## (CO2)(C3N3Cl3) [Imm2]
r2SCAN+D4 results
total magnetic moment per atom: 0.00 Bohr magnetons per atom

## Ca2CoMnO5 [Pnma]
r2SCAN+U results
total magnetic moment per atom: 0.00 Bohr magnetons per atom